With r²SCAN, we obtain for Zr$_{3}$MoN$_{4}$ (Pm-3m) a V/N of 11.7 Å3/atom.

With r2SCAN+rVV10, we obtain for Bi2CdGeS6 (Pmn21) a V/N of 24.5 Å3/atom.

Calculations on Cs2Mo6Se3S3 (P-3) with r2SCAN+rVV10 yield a V/N of 24.4 Å3/atom.

Calculations on Au2MnAl (Fm-3m) with r²SCAN yield a V/N of 16.1 Å3/atom.

With r2SCAN+rVV10, we obtain for F2 O4 Pa1 Ta1 (Pnma) a V/N of 17.4 Å3/atom.

Calculations on Pb$_{2}$InTe$_{2}$I (Cmcm) with r2SCAN+rVV10 yield a V/N of 34.5 Å3/atom.

With HSE, we obtain for Zr$_{2}$GeSeS$_{4}$ (P2$_{1}$/m) a V/N of 26.3 Å3/atom.

Calculations on Li$_{3}$Ti$_{3}$V$_{5}$Co$_{8}$Ge$_{8}$ (R3m) with r²SCAN yield a V/N of 13.0 Å3/atom.